Computed values

ωB97M-V/SMD//B3LYP-D4 with no outer waters predicts that the aqueous species As(H2SiO4)(OH)2⁻ (trigonal pyramidal, singlet, ligand bound by 1 O, protonated at O ×2; ligand, in any protonation state: silicate) has a Wiberg bond index (WBI) for As–O(ligand) of 0.79, a minimum arsenic–hydroxide Wiberg bond index of 0.75 and a highest WBI among the As–OH bonds of 0.84.